monoclinic PbPdCo<sub>2</sub>O<sub>4</sub> [#10]
functional: DFT (PBEsol)
heat of formation: -1.0 eV atom⁻¹

rhombohedral Ga2AsBr [R3m], (0001) in-plane biaxial strain of +1%
functional: rev-vdW-DF2
lowest zone-center optical phonon frequency (negative if imaginary): 35.70 1/cm

tetragonal Cr<sub>3</sub>NbN<sub>4</sub> [#123], using the Ti<sub>3</sub>NbN<sub>4</sub> cell parameters
functional: DFT (PBEsol)
electronic DOS in a window of about ±0.2 eV centered on the Fermi energy: 0.673 states/eV per atom
spin polarization ratio near the Fermi energy: 41.01 %
maximum local spin moment: 2.372 μB

Mn<sub>2</sub>FeO<sub>6</sub>, sheet
functional: DFT (PBE)
remark: not the ground state
electronic DOS in a window of about ±0.2 eV centered on the Fermi energy: 0.543 states/eV per atom
spin polarization ratio near the Fermi energy: -100 %
maximum local spin moment: 2.647 μB